First-principles data

| compound | symmetry | functional | result |
|---|---|---|---|
| HfV2N | Cmmm, orthorhombic | SevenNet-l3i5 (machine-learned potential) | volume 13.3 Å³ per atom |
| Zn4PbTe5 | R-3m, rhombohedral | HISS | computed VBM–CBM gap 0.00 eV |